Simulation summary

compound  symmetry  method  result
Sn2Sb2Te3Se2  P-3m1  r²SCAN+rVV10  E$_{form}$ -0.23 eV per atom
Ru3Be  Cmcm  r2SCAN meta-GGA  atomic volume 12.0 Å³ per atom
NaAuIn$_{2}$  Cmcm  r2SCAN meta-GGA  E$_{form}$ -0.38 eV per atom
YPtIn  P$\bar{6}$2m  r2SCAN meta-GGA  crystal density 10.18 g/cm³; decomposition energy (negative if stable) -73 meV/atom; energy of cohesion 5.19 eV per atom; electronic DOS g(E$_{F}$) 0.82 per eV per atom